DFT results

Formula  Case  Method  Remark  Quadrupole coupling C_Q of ¹⁷O [MHz]
InGaZnO4 (amorphous, quench rate = 270 K/ps)  O atom (bonded to 2 In and 1 Ga; 3.18 Å from the defect) at an O vacancy (charge 0; the missing O was bonded to 2 In and 1 Ga; nearest metals In at 1.7 Å, In at 2.1 Å, Ga at 2.4 Å, Ga at 3.1 Å and Ga at 3.4 Å)  LAK on r2SCAN geometries  such values missed their lab check; a learned potential made the glass; the structure isn't a minimum in HSE06  5.14